amorphous SiO2 with 4.1 Si-CH3 per nm², C atom (in C5H8O2; bonded to 3 H and C; one of 2 alike) of reacted acetylacetone (enol) (turned into C6H11O2 (with CH3 from the slab, on Si)), coverage 0.69 per nm²; HSE06 ΔSCF on r2SCAN+rVV10 geometries (remark: not checked against measurements; one small patch, and a learned potential made the glass; other products may be lower); shift in carbon 1s binding energy from that of carbon bonded to 3 H and one C and lying 1.50 Å from its heavy neighbour in gaseous acetylacetone (Hacac) -1.09 eV
Ru(0001) with one hcp-bound O atom per four top-layer Ru atoms (2×2 periodicity), C atom (in CH3O3S; bonded to 3 H and S) of reacted MeSO3H (split into CH3O3S (on Ru) and H (on O)), coverage 0.99 per nm²; PBEsol ΔSCF on r2SCAN+rVV10 geometries (remark: not checked against measurements; other products may be lower; the hole is probably overscreened in this small cell); core-level C 1s binding-energy shift (relative to C bonded to 3 H and S in gaseous MeSO3H, after adding the adsorbate-free surface's work function) -0.48 eV
hydroxylated monoclinic HfO2(-111), with 2.3 terminal OH and 2.3 bridging OH per nm², C atom (bonded to H, 2 C and Ru; one of 9 alike) of intact adsorbed RuCp2, coverage 0.76 per nm²; PBEsol ΔSCF on r2SCAN+rVV10 geometries (remark: not checked against measurements); core-level C 1s binding-energy shift (relative to C bonded to H, 2 C and Ru in gaseous RuCp2) -0.55 eV
clean (110) surface of molybdenum, C atom (in C10H24MoN3; bonded to 3 H and C; one of 6 alike) of reacted Mo(NtBu)2(NMe2)2 (split into C10H24MoN3 (on Mo) and C2H6N (on Mo)), coverage 0.65 per nm²; r2SCAN ΔSCF on r2SCAN+rVV10 geometries (remark: not checked against measurements; other products may be lower); core-level C 1s binding-energy shift (relative to C bonded to 3 H and C in gaseous Mo(NtBu)2(NMe2)2, after adding the adsorbate-free surface's work function) -0.41 eV; initial-state part of the C 1s shift (relative to C bonded to 3 H and C in gaseous Mo(NtBu)2(NMe2)2, after adding the adsorbate-free surface's work function) 1.82 eV; final-state (screening) part of the C 1s shift (relative to C bonded to 3 H and C in gaseous Mo(NtBu)2(NMe2)2, after adding the adsorbate-free surface's work function) -2.23 eV